First-principles data

With r2SCAN+rVV10 with HSE06 band edges, we obtain for a TbHg(100) (Pm-3m) contact on AlAs(110) (F-43m) (remark: this method failed a lab check: a barrier's change between two metals on one substrate; 4f levels left out) an n-type Schottky barrier height of 0.63 eV and a p-type Schottky barrier height of 1.35 eV.
Calculations on the α-Ga2O3(0001)–LuB2 interface with r2SCAN with HSE06 band edges (remark: this method failed its lab check) yield an n-type Schottky barrier height of -0.37 eV and a p-type Schottky barrier height of 5.00 eV.
With hybrid DFT (HSE06), we obtain for Cl as an interstitial at the interface of NiGe(101) on Ge(111) (1.79×10¹⁴ per cm²) (remark: another sort of site lies lower; a lone dopant may differ; an idealized interface; the same calculation in r2SCAN failed its lab check) an n-type Schottky barrier ΦBn of 0.61 eV and a barrier height for hole injection from the contact of 0.14 eV.
Calculations on Pb on 3C-SiC(110) with r2SCAN with HSE06 band edges (remark: this method failed its lab check) yield an n-type Schottky barrier height of 0.52 eV and a p-type Schottky barrier height of 1.70 eV.
Calculations on the Si(110)–IrSi interface, with segregated Sb with r2SCAN with HSE06 band edges (remark: this method failed its lab check) yield an n-type Schottky barrier height of 0.41 eV and a p-type Schottky barrier height of 0.71 eV.
With r2SCAN+rVV10 with HSE06 band edges, we obtain for Fm-3m LaBi(100) on P-4m2 Ga2AsP(100) [zincblende (110)] (remark: this method failed a lab check: a barrier's change between two metals on one substrate) an n-type Schottky barrier height of 0.94 eV and a p-type Schottky barrier height of 0.82 eV.
With r2SCAN with HSE06 band edges, we obtain for the SiGe(100)–VSn2 interface (remark: this method failed its lab check) an n-type Schottky barrier height of 0.83 eV and a p-type Schottky barrier height of 0.20 eV.
With r2SCAN+rVV10 with HSE06 band edges, we obtain for P6/mmm LaGa2(10-12) on I-42m Cu2ZnSiTe4(001) (remark: this method failed a lab check: a barrier's change between two metals on one substrate) an n-type Schottky barrier height of 0.41 eV and a p-type Schottky barrier height of 0.47 eV.
Calculations on the amorphous Sr0.9Si0.1O1.1/GaN insulator-semiconductor interface with r2SCAN with hybrid band edges (remark: a learned potential made the glass; this method failed a lab check: barrier for electrons) yield a ΔEc (Sr0.9Si0.1O1.1 minus GaN) of 1.537 eV.
Calculations on the Si(100)–LaSi interface, with segregated Pt with r2SCAN with HSE06 band edges (remark: this method failed its lab check) yield an n-type Schottky barrier height of 0.26 eV and a p-type Schottky barrier height of 0.86 eV.
Calculations on an YAg(100) (Pm-3m) contact on ScBO3(10-14) (R-3c) with r2SCAN+rVV10 with HSE06 band edges (remark: this method failed a lab check: a barrier's change between two metals on one substrate) yield an n-type Schottky barrier height of 0.82 eV and a p-type Schottky barrier height of 5.50 eV.
With r2SCAN with HSE06 band edges, we obtain for ScSi on GaN(10-10) (remark: this method failed its lab check) an n-type Schottky barrier height of 1.00 eV and a p-type Schottky barrier height of 2.15 eV.
With r2SCAN+rVV10 with HSE06 band edges, we obtain for a NdSb(100) (Fm-3m) contact on BaHI(001) (P4/nmm) (remark: this method failed a lab check: a barrier's change between two metals on one substrate; 4f levels left out) an n-type Schottky barrier height of 1.39 eV and a p-type Schottky barrier height of 2.10 eV.
With r2SCAN+rVV10 with HSE06 band edges, we obtain for a NbSi2(0001) (P6_222) contact on Cs2TeCl6(111) (Fm-3m) (remark: this method failed a lab check: a barrier's change between two metals on one substrate) an n-type Schottky barrier height of 1.05 eV and a p-type Schottky barrier height of 2.14 eV.
Calculations on a NiS(11-20) (R3m) contact on Y2Si2O7(110) (C2/m) with r2SCAN+rVV10 with HSE06 band edges (remark: this method failed a lab check: a barrier's change between two metals on one substrate) yield an n-type Schottky barrier height of 3.03 eV and a p-type Schottky barrier height of 3.58 eV.
With r2SCAN with HSE06 band edges, we obtain for the GaN(0001)–HfZn2 interface (remark: this method failed its lab check) an n-type Schottky barrier height of 0.42 eV and a p-type Schottky barrier height of 2.73 eV.